## barium pyrovanadate [Cmcm]
PBE+U results
net magnetization: 0.0 μ_B/atom

## Sr2HfFeO6 [Fm-3m]
HSE results
net magnetization: 0.2 μ_B/atom

## Y2FeAlO6 [Fm-3m], at 20 GPa
LAK results
net magnetization: 0.1 μ_B/atom

## InVTe3 [P3m1], +1% biaxial strain in the (0001) plane
PBE+D3(BJ) results
net magnetization: 0.4 μ_B/atom

## MgZnFe2F10 [C2]
GGA-PBEsol results
remark: not the ground state
net magnetization: 0.7 μ_B/atom

## Cr2NF2Cl [Pmmm]
GGA-PBE results
net magnetization: 0.8 μ_B/atom

## rutile-type vanadium(II) fluoride, +1% biaxial strain in the (001) plane
LDA results
net magnetization: 1.0 μ_B/atom

## LaMnFeGe2 [I-4m2]
GGA-PBE results
net magnetization: 0.5 μ_B/atom

## dicobalt silicide [Pnma]
SCAN results
net magnetization: 0.5 μ_B/atom

## Sr2RuSnO6 [I4/m], +1.5% uniaxial strain along [110]
GGA-PBEsol results
net magnetization: 0.2 μ_B/atom

## SnCrO2F2 [C2/c]
PBE+U results
net magnetization: 0.0 μ_B/atom

## Sr4CuCrO6 [Cmcm]
PBE+U results
net magnetization: 0.0 μ_B/atom

## Gd2RuMnO6 [Fm-3m]
TPSS results
net magnetization: 1.8 μ_B/atom

## MnCoNi2 [C2/m]
LAK results
net magnetization: 1.6 μ_B/atom

## perovskite RbMnF3 [Pm-3m]
r²SCAN results
net magnetization: 0.0 μ_B/atom

## TaCr2CN2 [Amm2]
r²SCAN results
net magnetization: 0.2 μ_B/atom

## hcp Co [P63/mmc]
r²SCAN results
net magnetization: 1.8 μ_B/atom
experiment: saturation moment per atom = 1.72 μB (extrapolated to 0 K)

## MnCoNi6 [P4/mmm], -1.5% uniaxial strain along [001]
r²SCAN results
net magnetization: 1.3 μ_B/atom

## AgNiGe2O6 [C2/c]
PBE+U results
net magnetization: 0.0 μ_B/atom

## MnGeCl6 [R3]
LDA results
net magnetization: 0.6 μ_B/atom

## SrPbRu2O6 [I-42m], -0.5% biaxial strain in the (001) plane
GGA-PBE results
net magnetization: 0.4 μ_B/atom

## orthorhombic perovskite CaVO3
PBE+U results
net magnetization: 0.0 μ_B/atom

## Lu4FeGe8 [Pmm2]
GGA-PBE results
net magnetization: 0.1 μ_B/atom

## FeCoMn2 [Fm-3m]
GGA-PBE results
net magnetization: 1.7 μ_B/atom

## Ti3NbO8 [P-4m2]
WC results
net magnetization: 0.1 μ_B/atom

## rhombohedral lanthanum ferrite, at 6 GPa
GGA-PBEsol results
net magnetization: 0.0 μ_B/atom
experiment: LaFeO3 (orthorhombic perovskite, Pnma) at ambient pressure: saturation moment per atom = 0.0088 μB (single crystal, in a saturating field, weak ferromagnetic moment of canted antiferromagnet)

## B2 CoFe [Pm-3m]
GGA-PBEsol results
net magnetization: 2.3 μ_B/atom
experiment: saturation moment per atom = 2.5 μB (0 K)

## Mn2FeCoNi12 [Pmmm]
GGA-PBEsol results
net magnetization: 1.2 μ_B/atom

## TiV3O8 [C2/m]
GGA-PBEsol results
net magnetization: 0.2 μ_B/atom

## A15 V3Ga [Pm-3n]
GGA-PBE results
remark: doubtful
net magnetization: 0.1 μ_B/atom

## Lu12Fe2Pb3 [I4/mmm]
GGA-PBE results
net magnetization: 0.1 μ_B/atom

## EuSrO2 [P4/mmm]
r²SCAN results
net magnetization: 1.7 μ_B/atom